When AcCuOS (P4/nmm, no. 129) is calculated with Boltzmann equation in r2SCAN, the r2SCAN BTE mode-averaged phonon linewidth normalized by frequency at room temperature is 20.69 %.

We ran Boltzmann equation in r2SCAN+rVV10 on Ag$_{3}$SbTe$_{3}$ (R3c, no. 161) (temperature: 300) and found that its r2SCAN BTE mode-averaged phonon linewidth normalized by frequency at room temperature is 43.60 %.

When Ag2ZnSiO4 (Pc) is calculated with Boltzmann equation in r2SCAN+rVV10, the r2SCAN BTE mode-averaged phonon linewidth normalized by frequency at room temperature is 8.05 %.

We ran Boltzmann equation in r2SCAN+rVV10 on MgHg$_{2}$Se$_{3}$ (Imm2, no. 44) and found that its r2SCAN BTE mode-averaged phonon linewidth normalized by frequency at room temperature is 9.23 %.

We ran Boltzmann equation in r2SCAN on RbCa(CO$_{3}$)F (P-62m, no. 189) and found that its r2SCAN BTE mode-averaged phonon linewidth normalized by frequency at room temperature is 40.89 %.

When TlICl4 (I4/mcm) (temperature: 300) is calculated with Boltzmann equation in r2SCAN, the r2SCAN BTE mode-averaged phonon linewidth normalized by frequency at room temperature is 12.11 %.

When Sn3Te4 (R-3m) is calculated with Boltzmann equation in r2SCAN+rVV10, the r2SCAN BTE mode-averaged phonon linewidth normalized by frequency at room temperature is 1.94 %.

When BaAg$_{2}$GeS$_{4}$ (P3$_{1}$21, no. 152) is calculated with Boltzmann equation in r2SCAN, the r2SCAN BTE mode-averaged phonon linewidth normalized by frequency at room temperature is 8.64 %.

We ran Boltzmann equation in r2SCAN+rVV10 on InBr$_{2}$ (Pnna, no. 52) and found that its r2SCAN BTE mode-averaged phonon linewidth normalized by frequency at room temperature is 14.71 %.

We ran Boltzmann equation in r2SCAN+rVV10 on SnSb$_{2}$Te$_{3}$ (P-3m1, no. 164) and found that its r2SCAN BTE mode-averaged phonon linewidth normalized by frequency at room temperature is 2.54 %.

We ran Boltzmann equation in r2SCAN on TiTc$_{2}$Sb (Fm-3m, no. 225) (temperature: 300) and found that its r2SCAN BTE mode-averaged phonon linewidth normalized by frequency at room temperature is 0.36 % and its wave-like tunneling fraction of the lattice thermal conductivity at room temperature from the Boltzmann transport equation with r2SCAN is 1.12 %.

When Sb(N3)Cl4 (P21/c) is calculated with Boltzmann equation in r2SCAN+rVV10, the r2SCAN BTE mode-averaged phonon linewidth normalized by frequency at room temperature is 22.47 %.

When TlBiSe2 (R-3m) is calculated with Boltzmann equation in r2SCAN, the r2SCAN BTE mode-averaged phonon linewidth normalized by frequency at room temperature is 8.77 %.

When Rb2As3 (Fmmm) is calculated with Boltzmann equation in r2SCAN+rVV10, the r2SCAN BTE mode-averaged phonon linewidth normalized by frequency at room temperature is 18.36 %.

When scheelite-type RbReO$_{4}$ is calculated with Boltzmann equation in r2SCAN, the r2SCAN BTE mode-averaged phonon linewidth normalized by frequency at room temperature is 10.98 %.

We ran Boltzmann equation in r2SCAN on RbBrO$_{3}$ (R3m, no. 160) and found that its r2SCAN BTE mode-averaged phonon linewidth normalized by frequency at room temperature is 9.70 %.